First-principles data

Compound  Symmetry  System  Method  Result
CoGa2  P4/mmm  -  PBEsol  theoretical energy gap 0.00 eV
Sn6O  P-31m  -  r2SCAN+rVV10  density of electronic states g(E) within roughly 0.2 eV on either side of the Fermi level 0.521 states/eV per atom
calcite (CaCO3)  -  [1-100]–[0001] shear strain: +0.75%  PBE  strain energy per atom 0.069 meV atom⁻¹; tangential stress 0.236 GPa
NbCrGe  P3m1  -  PW91  density of electronic states g(E) within roughly 0.2 eV on either side of the Fermi level 0.748 states/eV per atom; Fermi-surface average of vF 3.198 10⁵ m/s